First-principles data

Q: What does r2SCAN give for monoclinic CN3Nb2Ta2 in Cm (ε_[100] = -3%, uniaxial)?
A: The longest Ta bond length in the first coordination shell is 2.237 Å and the mean transverse normal strain is 0.788 %.

Q: What does PBEsol give for tetragonal intermetallic PdAu8 in I4/mmm?
A: The N(E) within ~0.2 eV of EF is 0.290 states/eV per atom.

Task: estimate the LAK result for rhombohedral gallium aluminum arsenide (Ga4Al3As7) in R3 (at 4 GPa) (remark: doubtful: the result may owe much to the strain of another method's geometry).
Answer: hole effective mass (harmonic mean over directions) 0.230 m_0

Task: estimate the PBEsol result for orthorhombic intermetallic MnCo5Tl6 in Cmmm (-1% (001) biaxial strain).
Answer: net spin moment 0.61 μ_B/atom